## the gas-phase reaction SeEt2 + HF → SeEtF + C2H6
ωB97M-V//PBE0-D3(BJ) results
remark: not checked against measurements; the barrier from the reactants' complex may be much higher
one-step enthalpic barrier at 298 K, measured from the isolated reactants: 295.1 kJ mol⁻¹
Gibbs free energy of activation at 298 K and 1 bar (one step, relative to separated reactants): 333 kJ mol⁻¹
Gibbs free energy of activation at 500 K and 1 bar (one step, relative to separated reactants): 360 kJ mol⁻¹
Gibbs free energy of activation at 700 K and 1 bar (one step, relative to separated reactants): 387 kJ mol⁻¹

## bcc Mo(100) with one adsorbed H atom per cell, 159 Å² surface cell
LAK + Boltzmann transport results
remark: the same calculation in r2SCAN missed its lab check; the bare face reconstructs in this cell
surface diffuseness 1 − p (0 = fully specular): 0.676
one surface's contribution to (ρ − ρ_0)d in a thick film: 9.09 μΩ cm nm
diffuse electron scattering cross section per defect: 7.0 Å²
Δ(ρd) at 1 defect/nm², relative to the clean surface: 0.94 μΩ cm nm

## CuCl(PH₃) → CuCl + PH₃ (gas phase)
B2GP-PLYP-D3(BJ)//ωB97X-D3(BJ) results
remark: not checked against measurements
ΔE_diss(0 K): 1.87 eV

## initially bare bixbyite In2O3(111), after replacing 0.6 O per nm² by 2 Br each, reaction O(surface) + 2 HBr(g) → 2 Br(surface) + H2O(g), 1.78 nm² cell
r2SCAN+rVV10 results
remark: not checked against measurements
mean reaction energy between zero coverage and this coverage: -3.65 eV

## Si2ON2 (space group Cmc21), interstitial Fe
r2SCAN with HSE06 band edges results
remark: a lower state may be missing; less sure for a partly filled d or f shell; an unsure finite-size correction; the host's gap may be too narrow
(+2/+1) charge transition level above the VBM: 2.35 eV
(+2/+1) charge transition level below the CBM: 4.26 eV
(-2/-3) charge transition level above the VBM: 6.01 eV
(-2/-3) charge transition level below the CBM: 0.61 eV

## HF on unpassivated GaN(10-10), coverage 1.01 per nm², reacted: split into F (on Ga) and H (on N), 1 F-H bond opened
ωB97M-V//r2SCAN+rVV10 results
remark: not checked against measurements
adsorption energy with surface reaction, referenced to the gas-phase molecule (exothermic negative): -2.80 eV

## amorphous InGaZnO4 (cooled at 270 K/ps), O atom (bonded to 3 Zn; to 1 In and 3 Zn without the defect; 2.92 Å from the defect) at an O vacancy holding one H (charge -1; as H on metal; the missing O was bonded to 1 In and 3 Zn; nearest metals In at 1.6 Å, In at 1.8 Å, Zn at 2.0 Å, Zn at 3.6 Å and In at 3.9 Å)
r2SCAN results
remark: such values missed their lab check; a learned potential made the glass; metals trap two of the electrons, and in HSE06 such forms are almost never as stable as charge +1; includes a lasting rearrangement of the glass
¹⁷O quadrupolar coupling constant C_Q: 4.71 MHz
quadrupole asymmetry parameter η: 0.65

## Al₃Sc (space group Pm-3m, #221), free-standing 1.42 nm thick (111) film, 6 atomic layers
r2SCAN results
remark: not checked against measurements
energy per atom relative to the bulk crystal at 0 K: 0.205 eV/atom
surface excess energy based on nominal area at 0 K: 1.36 J/m^2

## bond scission of adsorbed Ir(CH₂CHCHCH₂) that gives Ir(CH₂CHCCH₂)* and H* on iridium (111)
harmonic transition-state theory on optB88-vdW//rev-vdW-DF2 results
remark: the same calculation in rev-vdW-DF2 missed its lab check on barriers
log₁₀ of the forward rate constant k_f (s⁻¹) at 200 °C: 2.8
log₁₀ of the forward rate constant k_f (s⁻¹) at 300 °C: 4.4
log₁₀ of the forward rate constant k_f (s⁻¹) at 400 °C: 5.5
log10 of the reverse reaction rate per site in s⁻¹ at unit coverages and 300 °C: 6.0

## gaseous SiCl2BrI, name: bromodichloroiodosilane
CCSD(T)//ωB97X-D3(BJ) results
vertical ionisation energy (VIE): 10.10 eV
adiabatic ionisation potential (AIP): 9.84 eV

## Hf2Ni2Sn (space group P4/mbm), r2SCAN structure
r2SCAN+SOC results
Fermi velocity averaged over the Fermi surface: 5.21 ×10⁵ m/s

## beta-Si₃N₄ (space group P6₃/m, #176), Ir interstitial defect (Irᵢ), in its lowest form at each charge
DD-r2SCAN results
remark: the supercell may bias an open shell's anisotropy; not checked against measurements
minimum principal component of the elastic dipole tensor for q = 0 (positive = expansive): 5.0 eV
second-largest principal component of the elastic dipole tensor for charge state 0 (positive if the defect expands the lattice): 7.5 eV
largest eigenvalue of the defect force-dipole tensor at charge 0 (positive when the defect expands the lattice): 10.4 eV

## GaN (wurtzite), Mg content 25% and Sn content 25% of cation sites, stress-free, one quasi-random Ga24Mg12Sn12N48 cell, single domain
r2SCAN+rVV10 results
clamped-ion piezoelectric coefficient e33: -0.64 C m⁻²
internal-strain contribution to the piezoelectric constant e33: 1.86 C m⁻²
clamped-ion elastic stiffness constant c33: 380 GPa

## gaseous Zn(NH2), name: amidozinc
ωB97M-V without VV10//ωB97X-D3(BJ) results
remark: not checked against measurements
average static electronic dipole polarizability: 7.27 Å3

## the gas-phase dissociative electron attachment e⁻ + Mo(NtBu)2(OH) → Mo(NtBu)2 + OH⁻
ωB97M-V//ωB97X-D3(BJ) results
remark: not checked against measurements; a ground state's spin is unsure
thermochemical onset at 0 K: 3.12 eV

## the gas-phase reaction TaCl4(NHiPr) → TaHCl4 + HN=CMe2
CCSD(T)//PBE0-D3(BJ) results
remark: not checked against measurements
molar enthalpy of reaction, Δ_rH_m, at 298 K: 200.5 kJ mol⁻¹

## amorphous 1:1:2 indium-gallium-zinc oxide, H atom (neighbours Ga at 1.66 Å (which has 3 O), Zn at 1.83 Å (3 O), In at 2.20 Å (5 O); nearest O at 2.65 and 2.66 Å) at an O vacancy holding one H (charge 0; as H on metal; the missing O was bonded to 1 In, 1 Ga and 2 Zn; nearest metals Zn at 1.9 Å, Ga at 2.0 Å, In at 2.1 Å, Zn at 2.3 Å and Zn at 3.4 Å)
HSE06 on r2SCAN geometries results
remark: not checked against measurements; a learned potential made the glass; it may ionize in a larger cell; this form is never the stable one in HSE06
¹H isotropic hyperfine coupling constant: 5.6 MHz
¹H hyperfine coupling tensor principal component (smallest in magnitude): 4.6 MHz
¹H hyperfine interaction along the principal axis of second-strongest coupling: 5.2 MHz
largest-magnitude principal value of the ¹H hyperfine tensor: 7.1 MHz

## HCHO adsorbed on Si(100)-(2×1), with one OH and one H on each dimer, and every OH on the same side of the row, coverage 0.85 per nm², intact
r2SCAN+rVV10 results
remark: at best metastable, as a reacted form is lower in r2SCAN+rVV10
surface preparation energy (distortion to the adsorption geometry): 0.08 eV
molecular deformation energy on adsorption: 0.01 eV
interaction energy between the deformed adsorbate and the deformed surface: -0.63 eV
non-local van der Waals contribution to the adsorption energy: -0.13 eV
adsorption ΔZPE: 0.07 eV
largest harmonic wavenumber of the adsorbed species: 2990 1/cm

## Ti(OMe)4 adsorbed on bare cubic TaN(100), distorted, coverage 0.65 per nm², intact
rev-vdW-DF2 results
remark: the same calculation in r2SCAN+rVV10 missed its lab check; the thin slab distorts; counts from the monomer, though the vapour can be largely dimers; the surface is metastable, as it has a lower form
ΔE_ads (negative means binding): -4.69 eV

## non-crystalline Ga-Zn oxide of metal composition Ga:Zn = 1:5, O atom (bonded to 3 Zn; 2.92 Å from the defect) at an O vacancy holding one H (charge -1; as H on metal; the missing O was bonded to 1 Ga and 2 Zn; nearest metals Zn at 1.8 Å, Zn at 2.1 Å, Zn at 2.7 Å, Zn at 2.7 Å and Ga at 2.9 Å)
LAK on r2SCAN geometries results
remark: such values missed their lab check; a learned potential made the glass; metals trap two of the electrons, and in HSE06 such forms are almost never as stable as charge +1
¹⁷O quadrupolar coupling constant C_Q: 2.78 MHz

## wurtzite Al0.75Sc0.25N with Ga on 8.33% of the cation sites, (0001) film at -2% biaxial strain, one quasi-random Al32Sc12Ga4N48 cell
r2SCAN results
remark: not checked against measurements
lattice parameter a: 3.162 Å
cell parameter c: 5.132 Å

## Ru(DMPD)2/H₂O thermal ALD process for Ru on Ru(0001), doses: 10 Pa for 2 s then 100 Pa for 10 s, with 5 s purges, dmpd: 2,4-dimethylpentadienyl
a mean-field microkinetic model on optB88-vdW//rev-vdW-DF2 (worse than guessing on published processes) results
remark: this model missed its lab check; the model has no sink for the precursor's carbon, so any that stays limits growth; no growth of Ru, with solid C favoured; that may be false, as this functional puts deposition too far uphill
net GPC (Ru, 100 °C): 0.00 atoms/nm²
net GPC (Ru, 200 °C): 0.00 atoms/nm²

## Ga on Ta's site in amorphous Ta2N, mean over sites
PBEsol on r2SCAN geometries results
remark: not checked against measurements; a learned potential made the glass; only 1 site gave a value; sites were chosen for an easy hop of the host's atom
energy gained on bringing a Ta vacancy from far away to a neighbouring site: 0.37 eV
E_m (hop into adjacent Ta vacancy): 0.40 eV
relative activation energy for vacancy hopping vs Ta (barrier difference less binding): -0.56 eV

## zinc-blende GaP (space group F-43m), P on Ga's site, charge 0, atom: Ga with 4 P at 2.32 to 2.38 Å, 3.8 Å from the defect
r2SCAN ΔSCF results
remark: such values missed their lab check, which had only other elements
Ga 2p core-level binding energy shift from the defect-free crystal: -0.29 eV
initial-state contribution to the Ga 2p core-level shift relative to the perfect crystal: -0.28 eV
screening contribution to the Ga 2p binding-energy shift with respect to the pristine crystal: -0.01 eV

## gas-phase dissociation IrCp(N2)⁺ → Ir(N2) + Cp⁺
ωB97M-V//ωB97X-D3(BJ) results
remark: not checked against measurements
ΔE_diss(0 K): 5.22 eV

## isolated Al⁰–In⁰ atom pair, lowest electronic state found, head-on collision, by centre-of-mass energy
scalar-relativistic r2SCAN results
remark: not checked against measurements
closest-approach distance at 1 eV: 1.964 Å
closest-approach distance at 3 eV: 1.826 Å
closest-approach distance at 10 eV: 1.578 Å
closest-approach distance at 30 eV: 1.299 Å
closest-approach distance at 100 eV: 1.014 Å
closest-approach distance at 300 eV: 0.780 Å

## amorphous 2:3:1 indium-gallium-zinc oxide, O atom (neighbours Ga at 1.92 Å (which has 5 O), In at 2.10 Å (3 O), In at 2.25 Å (5 O); 2.56 Å from the defect) at an O vacancy (charge +1; the missing O was bonded to 3 In; nearest metals In at 1.7 Å, In at 2.2 Å, In at 2.3 Å, Ga at 3.1 Å and Zn at 3.4 Å)
LAK on r2SCAN geometries results
remark: not checked against measurements; a learned potential made the glass; this form is never the stable one in HSE06
oxygen-17 isotropic hyperfine coupling (HFC): -73.0 MHz
¹⁷O hyperfine coupling A_xx (smallest-magnitude principal value): -56.0 MHz
¹⁷O hyperfine coupling A_yy (intermediate-magnitude principal value): -56.0 MHz
principal ¹⁷O HFCC (largest in magnitude): -108 MHz

## Nb₂N (space group P-31m, #162), Ni interstitial defect (Niᵢ)
RPBE on r2SCAN geometries results
remark: not checked against measurements
Ni defect formation energy (reference: elemental bulk Ni): 3.15 eV

## the reaction AlH2(N(CH3)2)* → AlH2* + N(CH3)2* on Al/Ir-terminated IrAl(110)
optB88-vdW//rev-vdW-DF2 results
remark: the same calculation in rev-vdW-DF2 missed its lab check
E_a,app (from the gas-phase reactant): -2.54 eV

## TiN(100) (clean surface), reaction Ru(EtCp)2 → C14H17Ru* + H* (by C-H scission, on the surface's metal atoms; Ru(EtCp)2 = bis(ethylcyclopentadienyl)ruthenium) at a full inhibitor layer of bis(dimethylamino)dimethylsilane (bound by SiMe2(NMe2)2 → SiC4H12N* + C2H6N*; 1.1 per nm²), 1.78 nm² cell
optB88-vdW//r2SCAN+rVV10 results
remark: not checked against measurements; from a constrained structure, not a true saddle
apparent barrier (transition state vs. separated reactants): 0.81 eV
E_TS − E_IS, with the adsorbed state as initial state (IS): 1.72 eV
ΔE_TS = E_TS(with inhibitor) − E_TS(without inhibitor), best site on each surface: 0.59 eV

## reaction Al(EtCp)(CH3)* → Al(CH3)* + (EtCp)* on Al/Ni-terminated NiAl(110)
rev-vdW-DF2 results
remark: this method puts whole depositions too far uphill
ΔE_r (each adsorbed species calculated separately): -0.05 eV

## gaseous ReS2, name: rhenium disulfide
PBE0-D3(BJ)//ωB97X-D3(BJ) results
remark: not checked against measurements
vertical ionisation energy (VIE): 8.82 eV
vertical electron affinity: 2.43 eV
adiabatic electron affinity: 2.46 eV
anion vertical electron detachment energy (VEDE): 2.57 eV